Calculated properties

crystal & space group & case & method & remark & Si 2p XPS binding energy shift from the pristine host (initial-state approximation, one atom 2.1 Å away from the defect center) [eV] & Si 2p binding energy shift from the defect-free crystal in the initial-state approximation, for one atom 2.3 Å from the defect centre (lower value of 2 site types at this distance) [eV] & initial-state Si 2p core-level shift (CLS, binding-energy scale) from pristine bulk for one atom in the shell 2.3 Å from the defect center, higher in value of the shell's 2 site classes [eV] & Si 2p XPS binding energy shift from the pristine host (initial-state approximation, one atom 2.5 Å away from the defect center) [eV] & Si 2p XPS binding energy shift from the pristine host (initial-state approximation, one atom 2.6 Å away from the defect center) [eV] & Si 2p XPS binding energy shift from the pristine host (initial-state approximation, one atom 2.8 Å away from the defect center) [eV] \\
\hline
4H-SiC & P6$_3$mc, no. 186 & interstitial Pt atom (Pt$_{\mathrm{i}}$), 4H polytype, charge 0 & r²SCAN & such values missed their lab check; the frozen core may make Si's shifts 10 to 20% too large & 0.10 & 0.05 & 0.46 & -0.13 & 0.14 & -0.01 \\